First-principles data

SevenNet-0 (machine-learned potential) gives Co2B [No. 140] (+3% biaxial strain parallel to (001), zero out-of-plane strain) a ΔE vs. the undeformed cell of 26.18 meV atom⁻¹ and an average in-plane stress (tensile positive) of 15.18 GPa.